Relaxed structures from a DFT study of Sn on C's site next to interstitial H in C (Fd-3m)

They can include metastable forms, forms that only their symmetry keeps from distorting, and reference structures, such as a clean host or a free molecule. Many lattices were held, and may come from another functional. Learned potentials proposed many of the starting structures, and made any amorphous part.

A supercell with the defect (95 C, 1 H and 1 Sn atoms, charge +1), relaxed in r2SCAN:
97
Lattice="-7.1196 3.5598 3.5598 -7.1196 -5.3397 1.7799 0 1.7799 8.8994" pbc="T T T"
C -3.983 -2.296 1.264
C -2.17 -0.478 1.271
C -2.954 -1.518 2.011
C -6.68 -4.889 2.227
C -4.899 -3.132 2.223
C -1.334 0.432 2.223
C -7.584 -4.023 3.117
C -5.848 -2.291 3.137
C -7.568 -0.446 3.114
Sn -4.029 -0.418 3.087
C -2.161 1.399 3.145
C -5.835 1.399 3.166
C -6.718 -3.156 4.007
C -10.215 -3.094 4.013
C -8.45 -1.338 4.005
C -6.685 0.437 4.022
C -8.419 2.225 3.965
C -4.885 2.248 4.029
C -5.102 -1.508 4.177
C -2.946 0.658 4.184
C -11.119 -2.216 4.897
C -7.554 -2.213 4.906
C -9.337 -0.46 4.885
C -2.186 -0.416 4.935
C -7.556 1.331 4.893
C -5.785 3.124 4.903
C -5.838 -0.467 4.959
C -3.975 1.406 4.965
C -8.416 -3.073 5.794
C -10.231 -1.334 5.787
C -6.701 -1.333 5.83
C -3.124 -1.326 5.788
C -8.429 0.411 5.784
C -4.893 0.447 5.801
C -1.309 0.452 5.817
C -6.673 2.223 5.784
C -3.116 2.274 5.834
C -9.313 1.291 6.638
C -7.546 -3.997 6.685
C -9.337 -2.207 6.689
C -5.783 -2.228 6.684
C -11.127 -0.45 6.672
C -7.568 -0.461 6.691
C -4.003 -0.442 6.679
C -5.785 1.334 6.675
C -2.22 1.35 6.691
C -7.564 3.111 6.669
C -8.469 2.228 7.542
C -6.671 -3.107 7.573
C -12.019 -1.331 7.571
C -8.464 -1.325 7.578
C -4.896 -1.341 7.561
C -10.247 0.44 7.555
C -6.684 0.44 7.558
C -3.113 0.446 7.564
C -4.896 2.225 7.56
C -6.678 4.002 7.564
C -5.789 -0.453 8.444
C -7.6 1.327 8.419
C -4.005 1.333 8.447
C -0.451 1.368 8.443
C -5.782 3.109 8.428
C -11.122 -2.201 8.474
C -7.568 -2.218 8.458
C -12.91 -0.455 8.457
C -9.354 -0.442 8.454
C -11.152 1.299 8.488
C -8.463 -3.094 9.348
C -10.243 -1.319 9.347
C -6.68 -1.335 9.344
C -8.473 0.444 9.335
C -4.892 0.42 9.321
C -6.734 2.187 9.286
C -3.101 2.217 9.325
C -12.016 0.426 9.364
C -9.346 -2.213 10.225
C -5.785 -2.225 10.234
C -7.577 -0.452 10.228
C -11.118 -0.427 10.217
C -9.346 1.337 10.226
C -5.847 1.28 10.169
C -7.572 3.116 10.248
C -3.954 3.172 10.177
H -5.752 3.065 10.265
C -5.152 2.48 10.868
C -11.977 -1.286 11.077
C -8.465 -1.339 11.123
C -10.235 0.444 11.111
C -6.7 0.423 11.128
C -8.459 2.222 11.119
C -6.711 4.067 11.157
C -12.891 -0.418 12.018
C -9.336 -0.438 12.008
C -11.116 1.317 11.991
C -9.337 3.107 11.997
C -12.009 0.451 12.904
C -10.234 2.178 12.858

A supercell with the defect (95 C, 1 H and 1 Sn atoms, charge +1), relaxed in HSE06:
97
Lattice="-7.1196 3.5598 3.5598 -7.1196 -5.3397 1.7799 0 1.7799 8.8994" pbc="T T T"
C -3.984 -2.296 1.263
C -2.17 -0.477 1.27
C -2.953 -1.518 2.01
C -6.68 -4.889 2.227
C -4.899 -3.132 2.223
C -1.335 0.432 2.223
C -7.585 -4.023 3.117
C -5.849 -2.291 3.136
C -7.568 -0.446 3.114
Sn -4.029 -0.419 3.088
C -2.161 1.399 3.143
C -5.835 1.399 3.164
C -6.718 -3.156 4.007
C -10.215 -3.095 4.013
C -8.45 -1.338 4.005
C -6.685 0.437 4.022
C -8.419 2.225 3.964
C -4.885 2.247 4.029
C -5.102 -1.508 4.177
C -2.945 0.658 4.184
C -11.119 -2.216 4.897
C -7.554 -2.213 4.906
C -9.337 -0.459 4.885
C -2.185 -0.417 4.935
C -7.557 1.331 4.893
C -5.786 3.124 4.902
C -5.838 -0.466 4.96
C -3.977 1.406 4.965
C -8.416 -3.073 5.794
C -10.231 -1.334 5.787
C -6.701 -1.334 5.83
C -3.123 -1.326 5.788
C -8.429 0.411 5.784
C -4.893 0.448 5.801
C -1.308 0.452 5.816
C -6.673 2.223 5.784
C -3.115 2.273 5.834
C -9.313 1.291 6.638
C -7.546 -3.997 6.685
C -9.337 -2.207 6.688
C -5.783 -2.228 6.684
C -11.127 -0.45 6.672
C -7.568 -0.461 6.691
C -4.003 -0.442 6.679
C -5.785 1.335 6.675
C -2.22 1.35 6.69
C -7.564 3.111 6.67
C -8.469 2.228 7.542
C -6.671 -3.107 7.573
C -12.019 -1.331 7.571
C -8.463 -1.325 7.578
C -4.895 -1.341 7.561
C -10.247 0.44 7.555
C -6.684 0.44 7.558
C -3.112 0.446 7.564
C -4.895 2.225 7.56
C -6.678 4.002 7.564
C -5.789 -0.453 8.444
C -7.6 1.327 8.419
C -4.004 1.333 8.447
C -0.451 1.368 8.443
C -5.782 3.109 8.43
C -11.123 -2.201 8.475
C -7.567 -2.218 8.458
C -12.911 -0.454 8.457
C -9.354 -0.442 8.454
C -11.151 1.299 8.488
C -8.463 -3.094 9.348
C -10.243 -1.319 9.347
C -6.679 -1.335 9.344
C -8.472 0.444 9.335
C -4.892 0.421 9.321
C -6.733 2.187 9.287
C -3.101 2.217 9.325
C -12.017 0.426 9.364
C -9.347 -2.213 10.225
C -5.785 -2.225 10.234
C -7.577 -0.451 10.228
C -11.117 -0.427 10.217
C -9.346 1.337 10.226
C -5.847 1.281 10.169
C -7.57 3.116 10.248
C -3.956 3.171 10.177
H -5.756 3.07 10.261
C -5.152 2.481 10.867
C -11.978 -1.287 11.078
C -8.464 -1.339 11.123
C -10.234 0.443 11.111
C -6.699 0.423 11.128
C -8.458 2.222 11.119
C -6.711 4.065 11.156
C -12.891 -0.42 12.018
C -9.336 -0.438 12.008
C -11.117 1.316 11.991
C -9.337 3.107 11.998
C -12.009 0.451 12.904
C -10.233 2.178 12.858

A supercell with the defect (95 C, 1 H and 1 Sn atoms, charge +1), relaxed in PBEsol:
97
Lattice="-7.1196 3.5598 3.5598 -7.1196 -5.3397 1.7799 0 1.7799 8.8994" pbc="T T T"
C -3.985 -2.297 1.263
C -2.17 -0.476 1.271
C -2.95 -1.522 2.008
C -6.68 -4.889 2.227
C -4.899 -3.131 2.223
C -1.336 0.432 2.223
C -7.585 -4.023 3.116
C -5.848 -2.291 3.135
C -7.567 -0.446 3.114
Sn -4.026 -0.421 3.09
C -2.161 1.399 3.142
C -5.834 1.398 3.163
C -6.718 -3.156 4.007
C -10.215 -3.096 4.013
C -8.45 -1.338 4.005
C -6.684 0.437 4.021
C -8.418 2.224 3.964
C -4.885 2.246 4.028
C -5.105 -1.511 4.18
C -2.942 0.66 4.188
C -11.118 -2.217 4.897
C -7.553 -2.212 4.906
C -9.337 -0.46 4.885
C -2.185 -0.418 4.935
C -7.556 1.331 4.893
C -5.786 3.124 4.902
C -5.837 -0.465 4.96
C -3.978 1.406 4.965
C -8.416 -3.072 5.795
C -10.231 -1.334 5.787
C -6.701 -1.334 5.83
C -3.123 -1.327 5.788
C -8.428 0.41 5.783
C -4.893 0.448 5.8
C -1.308 0.453 5.817
C -6.674 2.223 5.784
C -3.115 2.274 5.835
C -9.313 1.29 6.639
C -7.546 -3.997 6.685
C -9.337 -2.207 6.689
C -5.783 -2.228 6.684
C -7.568 -0.461 6.691
C -11.127 -0.45 6.672
C -4.003 -0.442 6.679
C -5.785 1.335 6.675
C -2.22 1.35 6.691
C -7.565 3.111 6.669
C -8.47 2.228 7.542
C -6.672 -3.107 7.573
C -12.019 -1.331 7.571
C -8.464 -1.325 7.578
C -4.895 -1.341 7.561
C -10.247 0.44 7.555
C -6.684 0.44 7.558
C -3.112 0.446 7.564
C -4.896 2.225 7.561
C -6.679 4.003 7.564
C -5.789 -0.453 8.445
C -7.601 1.327 8.419
C -4.004 1.333 8.447
C -0.451 1.369 8.443
C -5.782 3.109 8.429
C -11.123 -2.2 8.475
C -7.568 -2.218 8.458
C -12.911 -0.455 8.457
C -9.354 -0.442 8.455
C -11.149 1.299 8.488
C -8.464 -3.094 9.348
C -10.243 -1.319 9.348
C -6.679 -1.335 9.344
C -8.472 0.444 9.336
C -4.892 0.421 9.323
C -6.734 2.187 9.286
C -3.102 2.217 9.326
C -12.017 0.426 9.364
C -9.347 -2.212 10.226
C -5.785 -2.225 10.234
C -7.577 -0.451 10.228
C -11.117 -0.426 10.217
C -9.345 1.337 10.226
C -5.846 1.283 10.17
C -7.57 3.115 10.248
C -3.957 3.17 10.179
H -5.766 3.08 10.251
C -5.15 2.479 10.87
C -11.978 -1.286 11.077
C -8.464 -1.339 11.123
C -10.234 0.443 11.111
C -6.698 0.423 11.128
C -8.458 2.221 11.119
C -6.711 4.067 11.156
C -12.891 -0.419 12.018
C -9.336 -0.439 12.008
C -11.116 1.316 11.99
C -9.336 3.107 11.998
C -12.009 0.451 12.904
C -10.233 2.177 12.857

A supercell with the defect (95 C, 1 H and 1 Sn atoms, charge +1), relaxed in RPBE:
97
Lattice="-7.1196 3.5598 3.5598 -7.1196 -5.3397 1.7799 0 1.7799 8.8994" pbc="T T T"
C -3.985 -2.297 1.263
C -2.17 -0.476 1.271
C -2.951 -1.522 2.008
C -6.68 -4.889 2.227
C -4.899 -3.131 2.223
C -1.336 0.432 2.223
C -7.585 -4.023 3.116
C -5.848 -2.291 3.135
C -7.567 -0.446 3.114
Sn -4.029 -0.419 3.088
C -2.161 1.399 3.143
C -5.834 1.398 3.165
C -6.718 -3.156 4.007
C -10.215 -3.095 4.013
C -8.45 -1.338 4.005
C -6.684 0.437 4.021
C -8.418 2.224 3.964
C -4.885 2.246 4.029
C -5.105 -1.511 4.18
C -2.942 0.661 4.187
C -11.118 -2.217 4.897
C -7.553 -2.212 4.906
C -9.337 -0.46 4.885
C -2.185 -0.418 4.935
C -7.556 1.331 4.893
C -5.786 3.124 4.902
C -5.837 -0.465 4.96
C -3.978 1.406 4.965
C -8.415 -3.072 5.795
C -10.231 -1.334 5.787
C -6.701 -1.334 5.83
C -3.123 -1.327 5.787
C -8.428 0.41 5.784
C -4.893 0.448 5.801
C -1.308 0.453 5.817
C -6.674 2.223 5.784
C -3.115 2.274 5.835
C -9.313 1.29 6.639
C -7.546 -3.997 6.685
C -9.337 -2.207 6.689
C -5.783 -2.228 6.684
C -7.568 -0.461 6.691
C -11.127 -0.45 6.672
C -4.003 -0.443 6.679
C -5.785 1.335 6.676
C -2.22 1.35 6.691
C -7.565 3.111 6.67
C -8.47 2.228 7.542
C -6.672 -3.107 7.573
C -12.019 -1.331 7.571
C -8.464 -1.325 7.578
C -4.895 -1.341 7.561
C -10.247 0.441 7.555
C -6.683 0.44 7.558
C -3.112 0.445 7.564
C -4.896 2.225 7.561
C -6.679 4.002 7.564
C -5.789 -0.453 8.444
C -7.601 1.327 8.419
C -4.004 1.333 8.447
C -0.451 1.369 8.443
C -5.783 3.109 8.429
C -11.123 -2.2 8.475
C -7.567 -2.218 8.458
C -12.911 -0.455 8.457
C -9.354 -0.442 8.454
C -11.149 1.299 8.488
C -8.463 -3.094 9.348
C -10.243 -1.319 9.348
C -6.679 -1.335 9.344
C -8.472 0.444 9.336
C -4.892 0.421 9.322
C -6.734 2.187 9.286
C -3.101 2.217 9.326
C -12.017 0.426 9.364
C -9.347 -2.213 10.225
C -5.785 -2.225 10.234
C -7.577 -0.452 10.228
C -11.117 -0.426 10.217
C -9.345 1.337 10.226
C -5.846 1.28 10.169
C -7.571 3.116 10.248
C -3.955 3.171 10.178
H -5.763 3.077 10.254
C -5.155 2.483 10.865
C -11.978 -1.286 11.077
C -8.464 -1.339 11.123
C -10.234 0.443 11.111
C -6.698 0.423 11.128
C -8.458 2.221 11.119
C -6.711 4.067 11.156
C -12.891 -0.419 12.018
C -9.335 -0.438 12.008
C -11.116 1.316 11.99
C -9.336 3.107 11.998
C -12.009 0.451 12.904
C -10.233 2.177 12.857
